compound; symmetry; method; heat of formation [eV/atom]
GdPbPd; No. 189; r2SCAN; -0.78